Calculated properties

formula & space group & case & functional & remark & result \\
\hline
Zr6CoSe2 & P31m & neutral Zr vacancy (14-fold site), 27-atom cell, from the pure elements & GAM & doubtful: it includes the strain energy of another functional's geometry & formation energy 3.02 eV \\
La$_2$Pt$_3$SnSi$_4$ & C222 & $\mathrm{Pb_{Si}}$ (site 2 of 3), 1/12 substitution & MACE-MPA-0 (machine-learned potential) & - & substitution energy 1.96 eV \\
TaMo$_2$Se$_4$S$_2$ & Cm & - & MACE-MPA-0 (machine-learned potential) & doubtful: it includes the strain energy of another functional's geometry & formation energy -0.78 eV/atom \\
FrSnBr3 & Pm-3m & - & r2SCAN+D3(BJ) & - & formation energy -1.51 eV/atom \\
vanadium(II) bromide (VBr$_2$) & P$\bar{3}$m1 & neutral $\mathrm{He_{i}}$, 27-atom cell, V-rich growth conditions & r2SCAN+D3(BJ) & not the ground state & formation energy 0.37 eV \\
Ti4GaGeN2 & P-6m2 & (11-20) surface, 4.5 Å film & LDA & doubtful: it includes the strain energy of another functional's geometry & surface energy 2.38 J/m2 \\
Y$_8$C$_3$NS$_4$ & R$\bar{3}$m & neutral $\mathrm{V_{C}}$, supercell size: 32 atoms & HSE12 & - & density of states within about 0.4 eV of the Fermi level 0.211 states/eV per atom \\
InGa$_3$Al$_4$As$_8$ & C2 & - & HSE06 & - & formation energy -0.53 eV/atom \\